Computed values

compound & symmetry & theory & remark & result \\
\hline
CaY$_3$Au$_4$ & R-3m & DFT (r2SCAN) & - & nearest neighbours (Y–Au) 3.03 Å; nearest neighbours (Ca–Au) 3.13 Å \\
KTl$_5$Cl$_6$ & C2/m & hybrid DFT (HSE06) & - & theoretical least direct gap 3.51 eV; theoretical band gap with spin-orbit coupling 3.27 eV; theoretical least direct gap with spin-orbit coupling 3.28 eV \\
CaIrF$_6$ & Fm-3m & DFT (r2SCAN) & - & other spins edge below the valence band top 0.26 eV; other spins edge above the conduction band bottom 2.66 eV \\
Zr$_5$Nb & Cmmm & DFT (r2SCAN) & - & width of hyperbolic range 0.00 eV; mean interband ε2 from 800 to 2500 nm 47 \\
MgCrRu2 & P4/mmm & DFT (r2SCAN) & - & resistivity times mean free path along worst axis 56.7 ×10⁻¹⁶ Ω m² \\
C$_8$H$_{10}$K$_2$N$_2$Zn & C2/c & r2SCAN+SOC & - & valence spin splitting 0.00 meV; valence spin splitting coefficient α 0.00 eV Å; conduction spin splitting 0.00 meV; conduction spin splitting coefficient α 0.00 eV Å \\
MgNiPdO$_4$ & Imma & r2SCAN+U & - & volume 10.9 Å³/atom \\
alpha-CoV2O6 & C2/m & r2SCAN+U & - & Neel temperature 6.4 K; mean field temperature 8.9 K; Curie Weiss temperature 5.1 K; magnon bandwidth 2.4 meV; fastest magnon speed 0.33 km/s \\
C7H7Cl2CuN7 & P-1 & r2SCAN+rVV10 & - & mean Bader basin volume (Cu) 10.5 Å³; mean Bader basin volume (C) 9.5 Å³; mean Bader basin volume (N) 13.2 Å³; mean Bader basin volume (H) 5.8 Å³; mean Bader basin volume (Cl) 33.3 Å³ \\
YIrSi2 & Cmcm & DFT (r2SCAN) & - & mean Bader charge (Y) 1.76 e; mean Bader charge (Ir) -2.58 e; mean Bader charge (Si) 0.41 e \\
RbBiZnO$_3$ & P2$_1$/m & DFT (r2SCAN) & - & energy of formation -1.45 eV/atom \\
Sr$_2$Au$_3$SnGe$_4$ & P-4m2 & DFT (r2SCAN) & - & permittivity at 633 nm (ε1) 1.5; permittivity at 633 nm (ε2) 19 \\
CsCdAsS$_3$ & P2$_1$/c & r2SCAN+rVV10 & - & bulk over shear modulus 1.84; longitudinal sound speed 2.85 km/s; transverse sound speed 1.60 km/s; mean sound speed 1.78 km/s; Debye temperature 172 K; minimum lattice thermal conductivity 0.35 W/(m K) \\
Cs$_2$CaV$_2$O$_7$ & P2$_1$/c & DFT (r2SCAN) & - & mean electron mass 19.00 m_e \\
HgFe$_2$Br$_8$ & C2/m & r2SCAN+U+rVV10 & - & net moment 0.00 μB/atom \\
Cu$_3$AsSe$_2$S$_2$ & Fmm2 & DFT (r2SCAN) & - & resistivity times mean free path along worst axis 99.7 ×10⁻¹⁶ Ω m² \\
Pd$_4$AuB & C2/c & DFT (r2SCAN) & - & plasma frequency 4.90 eV; rms Fermi velocity 6.62 ×10⁵ m/s; resistivity times mean free path 14.2 ×10⁻¹⁶ Ω m²; lowest plasma frequency 4.24 eV; highest plasma frequency 5.31 eV; resistivity times mean free path along best axis 12.2 ×10⁻¹⁶ Ω m² \\
SrY$_3$Mg$_4$ & P4/mmm & DFT (r2SCAN) & - & interband ε2 (3 eV) 8.0; interband ε2 (5 eV) 3.9 \\
Li4Mn3V(PO4)4 & Pm & r2SCAN+U & - & electron density of states mass 0.39 m_e; effective density of conduction states at 300 K 6.1e+18 per cm³; distance to the next conduction band of its spin 0.56 eV; distance to the conduction bottom of the other spin 0.04 eV; hole mass 13 m_e; hole density of states mass 8.1 m_e \\
BiIn$_3$Te$_4$ & Immm & r2SCAN+rVV10 & metallic, and in good metals electrons carry most of the heat & bulk over shear modulus 3.27; longitudinal sound speed 3.04 km/s; transverse sound speed 1.42 km/s; mean sound speed 1.59 km/s; Debye temperature 151 K; minimum lattice thermal conductivity 0.33 W/(m K) \\
KMn(SO$_4$)$_2$ & C2/m & r2SCAN+U shifted to the HSE06 gap & - & refractive index at 589 nm (at 24° from a) 1.59; refractive index at 589 nm (at 29° from c) 1.79; refractive index at 589 nm (at 20° from b) 1.81 \\
La4Rh2Ga & Cc & DFT (r2SCAN) & - & elastic constant (C11) 72.4 GPa; elastic constant (C12) 40.0 GPa; elastic constant (C13) 37.8 GPa; elastic constant (C22) 76.1 GPa; elastic constant (C23) 37.7 GPa; elastic constant (C33) 77.1 GPa \\
Mn$_2$Pd$_9$Te & P4/mmm & DFT (r2SCAN) & - & magnetisation 0.65 T; spin polarisation at Fermi level -29 % \\
Hf2ZrZn9 & R-3m & DFT (r2SCAN) & - & net moment 0.13 μB/atom \\
VP$_2$O$_7$ & P-1 & r2SCAN+U & - & mean Bader charge (V) 2.37 e; mean Bader charge (P) 3.91 e; mean Bader charge (O) -1.45 e \\
Ca$_3$CoScO$_6$ & R-3c & r2SCAN+U shifted to the HSE06 gap & - & refractive index at long wavelengths 2.01; electronic permittivity 4.03; refractive index at 589 nm 2.05; birefringence at long wavelengths 0.113; birefringence at 589 nm 0.125; Abbe number 32 \\
Zr$_3$C & Immm & DFT (r2SCAN) & - & volume 19.3 Å³/atom \\
Na3Sc2InSe6 & C2/m & DFT (r2SCAN) & - & energy above hull 16 meV/atom; cohesive energy 3.95 eV/atom; density 4.42 g/cm³ \\
Cs2Ag2SrBr6 & C2/m & r2SCAN+rVV10 & - & electron mass (at 7° from the normal to the ab plane) 0.49 m_e; electron mass (across that direction) 0.37 m_e \\
BaNi$_2$As$_4$ & I4/mmm & DFT (r2SCAN) & - & unscreened plasma energy of free electrons 3.18 eV; least unscreened plasma energy over polarisations 2.85 eV; lowest plasmon 13.62 eV; plasmonic quality −ε1/ε2 at 633 nm 0.20; sunlight absorbed by an opaque piece 49 %; daylight through a 10 nm film 34 % \\
NbCrIr$_2$ & P4/mmm & DFT (r2SCAN) & - & states at Fermi level with spin-orbit coupling 0.42 per eV per atom; cohesive energy with spin-orbit coupling 6.12 eV/atom \\
Ca$_2$CuZn$_4$Ga$_3$ & P-4m2 & DFT (r2SCAN) & - & states at the Fermi level 0.42 per eV per atom \\